First-principles data

Calculations on Co2FeRh in I4/mmm with v2-sregTM yield a net spin moment of 1.7 μB per atom.

Calculations on Co2Ni4PdPt in Pmmm (uniaxially strained by -1% along [100]) with r2SCAN meta-GGA (remark: doubtful: the cells may be in different spin or electronic states, so their differences needn't come from the stated change) yield a net spin moment of 1.0 μB per atom.

With DFT-LDA, we obtain for Co7Pt in Fm-3m a net spin moment of 1.5 μB per atom.

With rMS-RPBEl, we obtain for CrN4Ti3 in R-3m a net spin moment of 0.3 μB per atom.